Crystal; Symmetry; Case; Method; Remark; Average electron effective mass [m0]
Cd₄H₅F₃; P4̄3m, no. 215; -; rSCAN; -; 0.34
MgZn₃Sn₂Si₂O₁₂; R3, no. 146; -; RPBE; -; 0.29
SnGe2SiO8; Pm; -; PBEsol; -; 0.25
Ag4BrClI2; I4mm; -; PBEsol+D3(BJ); -; 0.19
cadmium(II) chloride; R3̄m, no. 166; two-dimensional crystal, 2 layers; LDA; -; 0.39
Li₄SnGe₃N₄O₄; P1, no. 1; -; PBE+D3; -; 0.38
Bi₂Te₂S; -; two-dimensional crystal; PBE; -; 0.11
shcherbinaite (vanadia); -; two-dimensional crystal, 1 layer; LDA; -; 2.31
Cu₃In₂AlO₆; C2/m, no. 12; -; PBEsol; -; 0.50
Sr₃ZrTi₂O₉; Cmmm, no. 65; -; LDA; -; 0.57
ordered Sb₂Se₁.₅Te₁.₅; Pm, no. 6; two-dimensional crystal, 2 layers; PBE+D3(BJ); -; 0.11
2H-molybdenum(IV) telluride; -; two-dimensional crystal, 3 layers; r²SCAN+rVV10; doubtful; 0.54
SnGe₃SeSTe₂; Pm, no. 6; -; PBE; -; 0.37
MoSeTe; R3m, no. 160; -; LDA; -; 0.52
Ge₃SnSi₂N₈; Pm, no. 6; -; PBE; -; 0.29
In₃AlGaP₃As₂; Cm, no. 8; -; PBE; -; 0.05
Al3P2As; Pmn21; -; RPBE; doubtful; 0.33
Sr₂Pt₃O₈; R3̄m, no. 166; -; PBE; -; 2.08
Si2SeS3; Cm; -; PBE+D3(BJ); -; 0.85
InGa3Se4; Cm; sheet, 2 layers; LDA; -; 0.13
ordered Hf₀.₂₅Ti₀.₇₅O₂; I4̄2m, no. 121; -; r²SCAN; doubtful; 1.32
ScGaP₂O₈; P4̄, no. 81; -; PBE; -; 0.70
MgTaNbO₆; P4̄2₁m, no. 113; -; vdW-DF-cx; -; 2.01
CsPbBrCl2; P4/mmm; -; PBE; -; 0.23